According to r2SCAN+rVV10 with HSE06 band edges, interstitial Mg in zinc-blende GaSb (F-43m) (in the growth that favours it most, with chemical potentials relative to the elements of -0.54 eV for Mg) (remark: an unsure finite-size correction; a lower state may be missing; not checked against measurements) has an E_f(q = +2, E_F = E_VBM) of 0.76 eV and a formation energy (E_F = E_g/2) of 1.64 eV.
At the DD-r2SCAN level, Sb on Ge's site in diamond-cubic Ge (Fd-3m) (in its lowest form at each charge) shows a relaxation volume in charge state +1 with the Fermi level at the valence band maximum of 12.9 Å^3, a relaxation volume in charge state +1 with the Fermi level at the conduction band minimum of 20.6 Å^3, a sensitivity of the defect formation energy to biaxial tensile strain in the (001) plane, charge state +1, electron chemical potential at the VBM of -77 meV/% and a dE_f/dε (uniaxial stress ∥ [110], tensile ε > 0, q = +1, E_F = E_VBM) of -38 meV/%.
According to HSE06 on r2SCAN geometries, a Ga atom (bonded to 5 O at 1.82 to 2.12 Å) in non-crystalline In–Ga–Zn oxide with [In]:[Ga]:[Zn] = 3:1:1 (sample 1, generated by quenching, no defect introduced) (remark: such values missed their lab check; a learned potential made the glass) has a ⁷¹Ga quadrupolar coupling constant C_Q of 22.3 MHz.
At the DFT-PBEsol level, cation–anion codoped Pca2₁ HfO2 (Ta on 3.12% of cation sites, N on 1.56% of anion sites) (no applied stress, one SQS realization with cell contents Hf31TaO63N) (remark: not checked against measurements) shows a lattice constant a of 5.227 Å, a lattice constant b of 5.013 Å and a c lattice parameter of 5.041 Å.
At the r2SCAN+rVV10 level, a 6-atom Al cluster on Si(111), with one H on each top Si atom (lowest heaped or upright form) (remark: the heaped form may be barely stable, or a saddle) shows a minimum intra-cluster Al-Al bond length of 2.51 Å, a min. distance to a surface hydrogen atom of 1.75 Å, a cluster-projected net spin moment, Hirshfeld scheme of 0.0 μB and an energy to detach the cluster from the support with its shape held frozen (positive if bound) of 1.03 eV.
At the harmonic transition-state theory on rev-vdW-DF2 level, the reaction Mo(CH3C(CH2)(CH3)N)((CH3)3CN)(N(CH3)2)2* → Mo((CH3)3CN)(N(CH3)2)2* + CH3C(CH2)(CH3)N* on Si-terminated tetragonal MoSi2(112) (remark: this method missed its lab check on barriers; the barrier may be far too high, as the path may not begin at the reactant's lowest pose) shows a log₁₀ of the forward rate constant k_f (s⁻¹) at 200 °C of -3.6, a log₁₀ of the forward rate constant k_f (s⁻¹) at 300 °C of -0.9 and a log₁₀ of the forward rate constant k_f (s⁻¹) at 400 °C of 1.0.
At the ωB97X-D3(BJ) level, the transition state of the gas-phase reaction MoO2Br2 + cyclo[NHSiH2NHSiH2] → MoO2(cyclo[NSiH2NHSiH2])Br + HBr (singlet path; second reactant: a molecular model of a silazane ring of two Si; surface modeled: silicon nitride) shows a magnitude of the imaginary vibrational frequency of 724 1/cm and a total Hirshfeld charge of the reactant 1 fragment of -0.12 e.
According to rev-vdW-DF2//r2SCAN+rVV10, the reaction [CHO2]* + MoCl5 → Cl* + [CHO2]MoCl4 at a full inhibitor layer of HCOOH (bound by HCOOH + OH* → CHO2* + H2O; 4.1 per nm²), less one molecule per cell, on amorphous SiO2 with 4.1 OH/nm² (surface cell area 1.45 nm²) (remark: not checked against measurements; a higher saddle may lie on the way; an unconfirmed saddle; one patch of a glass that a learned potential made; the slab has a lower form) has an E_TS relative to the separated reactants of 0.25 eV and a barrier height measured from the adsorbed state of 1.05 eV.
According to DD-PBE0 on r2SCAN geometries, a single interstitial Co atom in a-InGaZnO4 (q = +2, mean over supercells) (remark: not checked against measurements; a learned potential made the glass; an electronic state is unsure) has an activation barrier for moving 10 Å from the ground-state site of 2.23 eV.
At the HSE06 on r2SCAN+rVV10 geometries level, layered hexagonal (held flat) AlN with Y on 33.3% of the cation sites (stress-free, one quasi-random Al32Y16N48 cell) (remark: not checked against measurements) shows a valence-band-edge shift from the wurtzite phase, referenced to the anions of 0.94 eV and a CBM offset from the wurtzite phase with alignment at the anions of -0.42 eV.
At the ωB97M-V/SMD//B3LYP-D4 level, HF-induced Si–O bond scission in Si(CH3)2(OH)–OH (low-k OSG cluster model) in water (3 extra explicit H2O, [etchant] = 1 M, associative pathway) (remark: this method missed its lab check) shows a largest free energy barrier at 25 °C measured from the reactants or any preceding minimum of 86.9 kJ/mol, a per-bond log10 TST rate (rate in s⁻¹) for 1 M etchant at T = 25 °C of -2.4 and an Eyring log(k_2/M⁻¹ s⁻¹) per bond at 25 °C and infinite dilution of -2.4.
At the DFT (r2SCAN) level, an ordered alloy formed by replacing 1 out of every 8 Ga atoms with Al in AsGa (F-43m) (Ga7AlAs8 (F-43m), uncharged cell, stretched in the [111] direction with all other strains free to relax) shows a strain perpendicular to both the pulling direction and [1-10] at 15% axial extension of -1.4 % and a strain perpendicular to both the pulling direction and [1-10] at 17.5% axial extension of -1.4 %.
According to r2SCAN+rVV10, wz-AlN with a cation-site In concentration of 33.3% ((0001) film, equibiaxial strain +1%, one SQS realization, cell contents Al32In16N48) (remark: not checked against measurements) has a static relative permittivity ε_r normal to c at constant strain of 9.31 and a static dielectric constant along c at fixed strain of 10.66.
According to HSE06-D3(BJ)//r2SCAN+rVV10, an inhibitor layer of butanoic acid (bound by nPrCOOH + OH* → C4H7O2* + H2O) on amorphous HfO2 with 6.7 OH/nm² (surface cell area 1.19 nm²) (remark: r2SCAN+rVV10 missed its lab check on layers' densities and losses; one patch of a glass that a learned potential made) has a reaction energy per molecule for raising the grafting density from 5 to 5.9 nm⁻² of 0.58 eV.
At the r2SCAN + dilute-defect thermodynamics level, Hf vacancy in HfSi2 (Cmcm) (remark: not checked against measurements) shows a low-temperature effective formation energy at exact stoichiometry of 0.61 eV.
According to r2SCAN + T-matrix and Boltzmann transport, a W-on-Si substitution in 4H-CSi (polytype 4H, cubic (k) Si site, charge state +2, direction-averaged, carrier scattering of phonons omitted) (remark: this method missed its lab check on dopants that give free carriers; the defect's scattering is probably a little low) has a lattice thermal conductivity at 300 K for a defect concentration of 1 × 10¹⁷ cm⁻³ of 421 W/m·K, a κ_L at 300 K with 1 × 10¹⁸ defects/cm³ of 380 W/m·K, a phonon contribution to the thermal conductivity at 300 K with 1 × 10¹⁹ defects per cm³ of 277 W/m·K and a κ_L at 300 K with 1 × 10²⁰ defects/cm³ of 126 W/m·K.